{"compound": "Ca3Ni4Ga4", "space_group": "I-43m", "method": "DFT-r2SCAN", "ρ [g/cm3]": 5.35, "energy above the lowest-energy combination of other phases [meV atom⁻¹]": -35, "cohesive energy [eV per atom]": 3.80, "total DOS at the Fermi energy [per eV per atom]": 0.39}
{"compound": "BaAg4", "space_group": "C2/m", "method": "DFT-r2SCAN", "ρ [g/cm3]": 7.55, "energy above the lowest-energy combination of other phases [meV atom⁻¹]": 34, "total DOS at the Fermi energy [per eV per atom]": 0.23}
{"compound": "Ba4Cu", "space_group": "P-3m1", "method": "vdW-DF3-opt2", "ρ [g/cm3]": 4.14, "energy above the lowest-energy combination of other phases [meV atom⁻¹]": 14, "total DOS at the Fermi energy [per eV per atom]": 1.28}
{"compound": "Sr3(BO3)2", "space_group": "Pnnm", "method": "DFT-r2SCAN", "ρ [g/cm3]": 3.95, "energy above the lowest-energy combination of other phases [meV atom⁻¹]": 59, "cohesive energy [eV per atom]": 6.18}
{"compound": "CoNi3Si4", "space_group": "Pm", "method": "DFT-r2SCAN", "ρ [g/cm3]": 6.12, "energy above the lowest-energy combination of other phases [meV atom⁻¹]": 6, "cohesive energy [eV per atom]": 5.12, "total DOS at the Fermi energy [per eV per atom]": 0.25}
{"compound": "CdIn4As4Se", "space_group": "R3m", "method": "r2SCAN+rVV10", "ρ [g/cm3]": 5.59, "energy above the lowest-energy combination of other phases [meV atom⁻¹]": 8, "cohesive energy [eV per atom]": 3.10}
{"compound": "NiSn7Ge16O48", "space_group": "C2", "method": "DFT-r2SCAN", "ρ [g/cm3]": 4.98, "energy above the lowest-energy combination of other phases [meV atom⁻¹]": 99, "cohesive energy [eV per atom]": 4.83}
{"compound": "LuTe3", "space_group": "Cmcm", "method": "r2SCAN+rVV10", "ρ [g/cm3]": 7.96, "cohesive energy [eV per atom]": 3.96, "total DOS at the Fermi energy [per eV per atom]": 0.20}
{"compound": "SnMoO4", "space_group": "I41md", "method": "DFT-r2SCAN", "ρ [g/cm3]": 6.55, "energy above the lowest-energy combination of other phases [meV atom⁻¹]": 72, "cohesive energy [eV per atom]": 5.29, "total DOS at the Fermi energy [per eV per atom]": 0.12}
{"compound": "CoNiSi", "space_group": "Pnma", "method": "DFT-r2SCAN", "ρ [g/cm3]": 7.58, "energy above the lowest-energy combination of other phases [meV atom⁻¹]": 6, "cohesive energy [eV per atom]": 5.10, "total DOS at the Fermi energy [per eV per atom]": 0.53}
{"compound": "SrAs2O6", "space_group": "P-31m", "method": "DFT-r2SCAN", "ρ [g/cm3]": 4.92, "energy above the lowest-energy combination of other phases [meV atom⁻¹]": -100, "cohesive energy [eV per atom]": 4.63}
{"compound": "Ca7ZnMo8O32", "space_group": "P1", "method": "DFT-r2SCAN", "ρ [g/cm3]": 4.40, "energy above the lowest-energy combination of other phases [meV atom⁻¹]": 18, "cohesive energy [eV per atom]": 5.81}
{"compound": "Na", "space_group": "Im-3m", "method": "DFT-r2SCAN", "ρ [g/cm3]": 1.01, "energy above the lowest-energy combination of other phases [meV atom⁻¹]": -1, "cohesive energy [eV per atom]": 1.08, "total DOS at the Fermi energy [per eV per atom]": 0.45, "experiment": "density = 970 kg/m³ (at STP), cohesive energy = 1.13 eV per atom (bcc)"}
{"compound": "quadruple perovskite CaCu3Ti4O12", "method": "DFT-r2SCAN", "ρ [g/cm3]": 5.06, "energy above the lowest-energy combination of other phases [meV atom⁻¹]": 11, "cohesive energy [eV per atom]": 5.91}
{"compound": "LaIr3Al2", "space_group": "P6/mmm", "method": "DFT-r2SCAN", "ρ [g/cm3]": 12.16, "energy above the lowest-energy combination of other phases [meV atom⁻¹]": 41, "cohesive energy [eV per atom]": 6.33, "total DOS at the Fermi energy [per eV per atom]": 0.58}
{"compound": "Pd2Au5Zn", "space_group": "P4mm", "method": "DFT-r2SCAN", "ρ [g/cm3]": 15.98, "cohesive energy [eV per atom]": 3.52, "total DOS at the Fermi energy [per eV per atom]": 0.28}
{"compound": "Ag2CdSiTe4", "space_group": "I-42m", "method": "DFT-r2SCAN", "ρ [g/cm3]": 5.70, "energy above the lowest-energy combination of other phases [meV atom⁻¹]": 5, "cohesive energy [eV per atom]": 2.79}
{"compound": "CaCdO2", "space_group": "Pnma", "method": "DFT-r2SCAN", "ρ [g/cm3]": 5.61, "energy above the lowest-energy combination of other phases [meV atom⁻¹]": 99, "cohesive energy [eV per atom]": 4.36}
{"compound": "CsLuZnSe3", "space_group": "Cmcm", "method": "r2SCAN+rVV10", "ρ [g/cm3]": 5.88, "energy above the lowest-energy combination of other phases [meV atom⁻¹]": -32, "cohesive energy [eV per atom]": 4.15}
{"compound": "wurtzite BP", "method": "DFT-r2SCAN", "ρ [g/cm3]": 2.98, "energy above the lowest-energy combination of other phases [meV atom⁻¹]": 14, "cohesive energy [eV per atom]": 5.25, "experiment": "BP (F-43m): cohesive energy = 984 kJ/mol (heats of formation); BP (cubic, F-43m): density = 2.97 g/cm³"}
{"compound": "Y3Sc5O12", "space_group": "Ia-3d", "method": "DFT-r2SCAN", "ρ [g/cm3]": 4.35, "energy above the lowest-energy combination of other phases [meV atom⁻¹]": 112, "cohesive energy [eV per atom]": 7.08}
{"compound": "BaTe2", "space_group": "I4/mcm", "method": "r2SCAN+rVV10", "ρ [g/cm3]": 5.61, "energy above the lowest-energy combination of other phases [meV atom⁻¹]": -7, "cohesive energy [eV per atom]": 3.82}
{"compound": "KBaPO4", "space_group": "Pnma", "method": "r2SCAN+rVV10", "ρ [g/cm3]": 4.21, "energy above the lowest-energy combination of other phases [meV atom⁻¹]": -30, "cohesive energy [eV per atom]": 5.53, "experiment": "KBaPO4 (Pnma): density = 4.14 g/cm³ (Eu-doped)"}
{"compound": "Sr2FeO4", "space_group": "I4/mmm", "method": "DFT-r2SCAN", "ρ [g/cm3]": 5.37, "energy above the lowest-energy combination of other phases [meV atom⁻¹]": -22, "cohesive energy [eV per atom]": 5.33, "total DOS at the Fermi energy [per eV per atom]": 0.11}
{"compound": "ReSi23O48", "space_group": "P1", "method": "DFT-r2SCAN", "ρ [g/cm3]": 1.58, "energy above the lowest-energy combination of other phases [meV atom⁻¹]": 73, "cohesive energy [eV per atom]": 6.38}
{"compound": "MgAl2Ge2", "space_group": "P-3m1", "method": "DFT-r2SCAN", "ρ [g/cm3]": 3.78, "energy above the lowest-energy combination of other phases [meV atom⁻¹]": -25, "cohesive energy [eV per atom]": 3.46, "total DOS at the Fermi energy [per eV per atom]": 0.09}
{"compound": "Ag8Ga7SbO16", "space_group": "R-3m", "method": "DFT-HSE06", "ρ [g/cm3]": 7.10, "energy above the lowest-energy combination of other phases [meV atom⁻¹]": 118}
{"compound": "Y2CuGe", "space_group": "Amm2", "method": "r2SCAN+rVV10", "ρ [g/cm3]": 5.84, "energy above the lowest-energy combination of other phases [meV atom⁻¹]": 40, "cohesive energy [eV per atom]": 4.88, "total DOS at the Fermi energy [per eV per atom]": 0.51}
{"compound": "MgGeAs2", "space_group": "I-42d", "method": "r2SCAN+rVV10", "ρ [g/cm3]": 4.20, "energy above the lowest-energy combination of other phases [meV atom⁻¹]": 13, "cohesive energy [eV per atom]": 3.35}
{"compound": "Mg2VN3", "space_group": "C2/c", "method": "DFT-r2SCAN", "ρ [g/cm3]": 4.15, "energy above the lowest-energy combination of other phases [meV atom⁻¹]": 151, "cohesive energy [eV per atom]": 4.75}
{"compound": "AgIn2SbTe2", "space_group": "I-4m2", "method": "r2SCAN+rVV10", "ρ [g/cm3]": 5.84, "energy above the lowest-energy combination of other phases [meV atom⁻¹]": 17, "cohesive energy [eV per atom]": 2.99}
{"compound": "BiAsS3", "space_group": "Pnma", "method": "r2SCAN+rVV10", "ρ [g/cm3]": 5.09, "energy above the lowest-energy combination of other phases [meV atom⁻¹]": 44, "cohesive energy [eV per atom]": 3.22}